Simulation summary

| Crystal | Space group | System | Theory | Remark | Result | observed |
|---|---|---|---|---|---|---|
| TaTiSr₂O₆ | P4/mmm | Na substitutional on Sr, 1-in-8 replacement | DFT (PBEsol) | doubtful | density of states within about 0.4 eV of the Fermi level 0.180 states/eV per atom | - |
| Ge3C | P3m1 | (11-20) surface, 5.4 Å film | DFT (PBEsol) | - | mean distance to the nearest neighbour 2.113 Å; distance between the film's outermost nuclei 4.883 Å; shortest distance between two atoms 1.529 Å | - |
| NiIrGeSi | Pmn2₁ | - | PET-OMat-S (machine-learned potential) | - | lowest optical phonon at the zone centre (negative if imaginary) 83.28 cm⁻¹ | - |
| Al₈NiCuMo₂ | P4/mmm | Si substitutional on Al, 1-in-16 replacement | r2SCAN+rVV10 | - | density of states within about 0.4 eV of the Fermi level 0.179 states/eV per atom | - |
| InScYN₃ | I4mm | (110) slab, d_slab = 4.7 Å | DFT-LDA | - | ionization potential 3.9 eV | - |
| NbTiO₄ | Cmmm | (100) slab, d_slab = 13.4 Å | DFT (PBE) | - | surface energy 0.5 J/m² | - |
| ZnMg₅O₆ | C2/m | (100) slab, d_slab = 12.7 Å | DFT (PBEsol) | - | surface energy 1.0 J/m² | - |
| Al₂Ga₃NP₄ | R3m | S substitutional on P (site 3 of 4), 6.25% S-doped | HSE03 | doubtful | net spin moment of the cell 0.250 μB; largest spin moment on one atom 0.014 μB | - |
| W4SeTe7 | P3m1 | neutral Te vacancy (site 6 of 7), 36-atom cell, from the pure elements | r2SCAN+rVV10 | doubtful: it includes the strain energy of another functional's geometry | defect formation energy 3.2 eV | - |
| AlBN₂ | R3m | neutral N monovacancy (next to 1 Al and 3 B), 28-atom supercell | TPSS | doubtful: the moment doesn't fit the electron count, so bands are partly filled on this k-mesh | calculated widest gap near the Fermi level 1.009 eV; calculated gap between filled and empty levels 0.000 eV | - |
| HgZn3S2Se2 | Amm2 | - | PBE+D3 | doubtful: it includes the strain energy of another functional's geometry | energy of formation -0.6 eV per atom | - |
| ferroelectric NbLiO₃ | R3c | (11-20) slab, d_slab = 5.1 Å | WC | doubtful: it includes the strain energy of another functional's geometry | surface energy 1.1 J/m² | - |
| RuIr2NiSi8 | Cmmm | Ga substituting for Ir, 1 in 4 | r2SCAN meta-GGA | - | density of states within about 0.4 eV of the Fermi level 0.259 states/eV per atom | - |
| ordered Ge₂.₅Si₀.₅N₄ | I-4 | - | DFT (PBEsol) | doubtful: it includes the strain energy of another functional's geometry | energy of formation -0.3 eV per atom | - |
| La₄PN₃ | Pm-3m | - | DFT (PBE) | - | energy of formation -1.2 eV per atom | - |
| GaS | R-3m | free-standing 2D crystal, 2 layers thick | r2SCAN+D3(BJ) | - | ionization potential 6.2 eV | GaS (P63/mmc): ionisation energy 6.5 eV |
| Al₆NbTi | C2/m | neutral H at an interstitial site, 24-atom supercell | DFT-LDA | - | density of states within about 0.4 eV of the Fermi level 0.259 states/eV per atom | - |
| B4N2AsP | R3m | (11-20) surface, 5.9 Å film | BLYP | - | electron affinity 3.7 eV | - |
| ordered In₀.₅Al₀.₅N | R-3m | - | r2SCAN meta-GGA | - | bulk modulus 224 GPa | - |
| GaIn₂As₃ | Imm2 | (010) slab, d_slab = 12.6 Å | HSE06 hybrid DFT | - | calculated smallest direct gap 1.234 eV | - |
| BiSbI₆ | R-3 | - | PET-OMat-S+D3(BJ) (machine-learned potential) | - | shear modulus (Hill average) 7.12 GPa; Young's modulus (Hill average) 17.66 GPa; elastic constant C11 25.85 GPa; elastic constant C12 6.44 GPa; elastic constant C13 5.31 GPa; elastic constant C33 17.86 GPa | - |
| SnPbSeTe | R3m | (11-20) slab, d_slab = 4.5 Å | HSE06@PBE | - | electron affinity 3.4 eV | - |
| Ti₃GeO₈ | C2/m | - | HSEsol | - | calculated band gap 2.9 eV | - |
| pseudobrookite-type TiAl₂O₅ | - | - | DFT (PBEsol) | - | bulk modulus 194 GPa | - |